Calculations on the reaction Hf(MeCp)2Me(OMe) → Hf(MeCp)2(OMe)* + Me* (Hf(MeCp)2Me(OMe) = methoxo(methyl)bis(methylcyclopentadienyl)hafnium) at a full inhibitor layer of 3-hexyne (bound by hexyne → C6H9* + ½ H2; 2.7 per nm²) on bare Cu(111) (1.48 nm² cell, gas at 10 Pa) with transition-state theory on optB88-vdW//r²SCAN+rVV10 (remark: not checked against measurements; a product has no bond to the surface, and might desorb; an unconfirmed saddle; the inhibitors move aside, over an unknown barrier; with estimated vibrations) yield a log10 of the site-normalized net reaction rate in s⁻¹ at 150 °C, with competing channels neglected of -24.4, a log10 of the site-normalized net reaction rate in s⁻¹ at 250 °C, with competing channels neglected of -22.3 and a log10 of the site-normalized net reaction rate in s⁻¹ at 350 °C, with competing channels neglected of -21.1.
Calculations on fcc Al with r2SCAN (remark: not checked against measurements) yield an areal ballistic conductance for transport normal to the (001) plane of 1.47 ×10¹⁵ S/m², an areal ballistic conductance for transport normal to the (110) plane of 1.37 ×10¹⁵ S/m², an areal ballistic conductance for transport normal to the (111) plane of 1.40 ×10¹⁵ S/m² and an average Sharvin conductance per unit area over all plane orientations of 1.41 ×10¹⁵ S/m².
Calculations on a surface Ge atom (bonded to H, 2 Si and Ge; level with the surface's top heavy atom; one of 2 alike) of hydrogen-passivated Si0.5Ge0.5(100)-2×1 surface (one H on each dimer atom) with r²SCAN ΔSCF on r²SCAN+rVV10 geometries (remark: one random arrangement of the alloy; a 3p hole stands in for the 3d one) yield a Ge 3d5/2 CEBE (vs. vacuum, calibrated to one measured line) of 33.84 eV, a Ge 3d5/2 CLS relative to the substrate component of 0.21 eV, an initial-state part of BE(Ge 3d5/2) − BE(substrate Ge 3d5/2) of 0.00 eV and a screening component of the substrate-referenced germanium 3d5/2 binding-energy shift of 0.21 eV.
With PBEsol, we obtain for 3-atom Mo cluster on the Mo(110) surface (most stable structure located, not reacted with the substrate) (remark: the same calculation in r2SCAN+rVV10 missed its lab check) a binding energy per atom relative to isolated adatoms (positive = bound) of 0.31 eV, an E_(N−1) + E1 − EN (adsorbed clusters and isolated adatom) of 0.47 eV, a per-atom energy with the bulk metal as zero of 0.88 eV and a per-atom atomization energy of the supported cluster, to free atoms and the bare surface of 6.24 eV.
Calculations on a Hf atom (in C6H18HfN3; bonded to 3 N, and to 3 O of the surface) of the adsorbed product of the step Hf(NMe2)4 → Hf(NMe2)3* + NMe2* on HfO2(-111) (monoclinic, clean surface) (0.76 nm⁻² coverage) with HSE06 ΔSCF on r²SCAN+rVV10 geometries (remark: its lab check passed, but had no case like this; the product may have lower forms; less sure for a transition metal in a compound) yield a Hf 4f7/2 CLS relative to the substrate component of -0.41 eV.
Calculations on N on O's site in amorphous In-Ga-Zn oxide (In:Ga:Zn = 1:3:2) (at an O site originally bonded to Ga at 1.82 Å, Ga at 1.88 Å, Zn at 1.94 Å, Fermi level at the conduction band minimum, against ½N2 and ½O2) with DD-PBE0 (remark: a learned potential made the glass; not checked against measurements, and a related check on crystals missed; a single hole may be bound too weakly; one site in one model) yield a charged-state formation energy (q = 0) of 4.67 eV.
Calculations on c-[C(C(CH)(CH3))CHCHC(CH3)(O)CHCH]* + O* → c-[C(C(CH)(CH3))CCHC(CH3)(O)CHCH]* + OH* on Ru(10-11) with optB88-vdW//rev-vdW-DF2 (remark: the same calculation in rev-vdW-DF2 missed its lab check) yield a reaction barrier referenced to the separately adsorbed reactants of 1.53 eV.
With a collision-limit estimate on r²SCAN-D4//PBE0-D3(BJ), we obtain for the gas-phase reaction HfCl(OMe)3 → Hf(OMe)3 + Cl (remark: not checked against measurements) a log10 of the upper-bound first-order rate constant (s⁻¹) in the high-pressure limit at 200 °C of -38.0, a log10 of the upper-bound first-order rate constant (s⁻¹) in the high-pressure limit at 300 °C of -28.1 and a log10 of the upper-bound first-order rate constant (s⁻¹) in the high-pressure limit at 400 °C of -21.1.
Calculations on an O atom (bonded to 3 In; 1.74 Å from the defect) at interstitial H (charge +1; as a hydroxyl; nearest metals In at 2.6 Å, In at 2.6 Å, In at 2.7 Å, In at 3.2 Å and In at 3.5 Å) in amorphous In-Ga-Zn oxide (In:Ga:Zn = 4:1:1) with r2SCAN (remark: not checked against measurements; a learned potential made the glass; the structure isn't a minimum in HSE06; without the cell's charged background, about 0.2 eV higher per unit of positive charge; with the core hole its sign may differ) yield an initial-state chemical shift of the O 1s binding energy from its mean in the defect-free film of 0.23 eV and a defect-induced initial-state shift in the O 1s binding energy of the same atom of 0.17 eV.
With r²SCAN on r²SCAN+rVV10 geometries, we obtain for Ta-doped 2H-WSe2 (P63/mmc, 12.5% of W sites substituted, 2.0×10²¹ cm⁻³) (bulk layered material, neutral dopants in a periodic supercell, r2SCAN+rVV10 lattice constants of the pristine host) (remark: the same calculation in HSE06 missed its lab check) a SOC-induced change in optical effective mass (undoped host, rigid bands, same hole concentration) of 9 %.
Calculations on an O atom (neighbours Ga at 1.86 Å (which has 4 O), In at 2.13 Å (5 O), In at 2.24 Å (5 O), In at 2.25 Å (5 O); 2.49 Å from the defect) at an O vacancy holding two H (charge 0; as two H on metals; the missing O was bonded to 2 In and 1 Ga; nearest metals Ga at 1.7 Å, In at 2.0 Å, In at 2.4 Å, Ga at 3.3 Å and Zn at 3.8 Å) in amorphous InGaZnO4 of low density (4.75 g/cm³) with r2SCAN (remark: such values missed their lab check; a learned potential made the glass) yield an electric quadrupole coupling constant C_Q of the O-17 nucleus of 2.28 MHz and an EFG tensor asymmetry of 0.58.
With RPBE//rev-vdW-DF2, we obtain for dissociation of adsorbed HCN into CN* and H* on Si-terminated NbSi2(10-12) (remark: the surface itself rearranges; the barrier may be far too high, as the path may not begin at the reactant's lowest pose) an ETS − EIS, with the adsorbed reactant as initial state of 1.19 eV and an Ea,app (from the gas-phase reactant) of -0.17 eV.
Calculations on HCOOH/β-Si3N4(0001) with 6.0 NH2 and 6.0 NH per nm² (non-dissociative adsorption, θ = 0.67 nm⁻²) with RPBE-D3//r²SCAN+rVV10 (remark: not checked against measurements) yield an E_slab+ads − E_slab − E_ads,free of -0.74 eV.
With PBEsol, we obtain for the band of the rock of SiH2 bonded to C and Si (mixed with the motion of the slab's own bonds; one mode per cell) at the reacting site before the step SiH2CH3* → SiH* + CH4(g) (at two bonded surface atoms (Si-SiH2CH3 and Si-H)) on otherwise H-covered Si(110) (1.3 nm² cell) (remark: not checked against measurements; less sure, as it couples to atoms that were held) an IR intensity per cell with the field normal to the surface of 0.0 km/mol.
With ωB97M-V/SMD//B3LYP-D4, we obtain for the Si–O bond-breaking step in the wet etching of SiO2 (modeled by the Si(OH)2F-OSiH3 cluster) by CH3COOH(aq) (explicit solvation by 3 further H2O, 1 mol dm⁻³ etchant, by an associative mechanism) (remark: this method missed its lab check; the change with temperature is unreliable) a ΔG‡(80 °C, largest rise from reactants or any earlier minimum) of 87.9 kJ mol⁻¹ and a log₁₀(k_TST/s⁻¹) per bond (80 °C, [etchant] = 1 M) of -0.1.
With RPBE//r²SCAN+rVV10, we obtain for the etch step (*NH)2(*O)SiF + HF(g) → (*NH)(*O)SiF2 + *NH2 (HF breaking the Si-N back bond) on amorphous Si2N2O with NH2, OH and NH surface densities of 1.7, 3.4 and 3.4 nm⁻², respectively (reactant geometry at the Si center: r(Si-F) = 1.59 Å, r(Si-O) = 1.64 Å, r(Si-N) = 1.69, 1.71 Å, the 1.71 Å bond dissociates, in-plane cell area 1.18 nm²) (remark: not checked against measurements; its edge-sharing tetrahedra may be unusually reactive; one patch of a glass that a learned potential made; one site of one small amorphous model; the surface is metastable, as it has a lower form) a ΔE_rxn from isolated reactants to product of -0.69 eV.